Formula & Symmetry & Functional & Result \\
\hline
Hf$_{4}$Al$_{11}$Si & Pmmm, no. 47 & r²SCAN & mean atoms-in-molecules (AIM) basin volume for Hf 16.6 Å3; mean atoms-in-molecules (AIM) basin volume for Al 16.2 Å3; mean atoms-in-molecules (AIM) basin volume for Si 22.2 Å3 \\
Ag$_{5}$CuSe$_{4}$ & Immm, no. 71 & r²SCAN & mean atoms-in-molecules (AIM) basin volume for Ag 20.2 Å3; mean atoms-in-molecules (AIM) basin volume for Cu 12.6 Å3; mean atoms-in-molecules (AIM) basin volume for Se 23.2 Å3 \\
Mg$_{2}$NiPt & Cmmm, no. 65 & r²SCAN & mean atoms-in-molecules (AIM) basin volume for Mg 5.2 Å3; mean atoms-in-molecules (AIM) basin volume for Ni 20.3 Å3; mean atoms-in-molecules (AIM) basin volume for Pt 27.9 Å3 \\
C$_{18}$H$_{24}$Cl$_{2}$N$_{4}$O$_{2}$ & P-1, no. 2 & r2SCAN+rVV10 & mean atoms-in-molecules (AIM) basin volume for C 9.3 Å3; mean atoms-in-molecules (AIM) basin volume for H 5.0 Å3; mean atoms-in-molecules (AIM) basin volume for O 17.7 Å3; mean atoms-in-molecules (AIM) basin volume for N 13.2 Å3; mean atoms-in-molecules (AIM) basin volume for Cl 34.9 Å3 \\
CrPdAl$_{2}$ & P4/mmm, no. 123 & r²SCAN & mean atoms-in-molecules (AIM) basin volume for Cr 15.7 Å3; mean atoms-in-molecules (AIM) basin volume for Pd 22.6 Å3; mean atoms-in-molecules (AIM) basin volume for Al 9.7 Å3 \\
La8RuRh2 & C2/m & r²SCAN & mean atoms-in-molecules (AIM) basin volume for La 33.5 Å3; mean atoms-in-molecules (AIM) basin volume for Ru 33.3 Å3; mean atoms-in-molecules (AIM) basin volume for Rh 33.2 Å3 \\
Mg4PdZn2 & R-3m & r²SCAN & mean atoms-in-molecules (AIM) basin volume for Mg 7.3 Å3; mean atoms-in-molecules (AIM) basin volume for Pd 30.8 Å3; mean atoms-in-molecules (AIM) basin volume for Zn 34.7 Å3 \\
Ag$_{6}$ZnGa$_{2}$ & C2/m, no. 12 & r²SCAN & mean atoms-in-molecules (AIM) basin volume for Ag 17.6 Å3; mean atoms-in-molecules (AIM) basin volume for Zn 13.5 Å3; mean atoms-in-molecules (AIM) basin volume for Ga 15.3 Å3 \\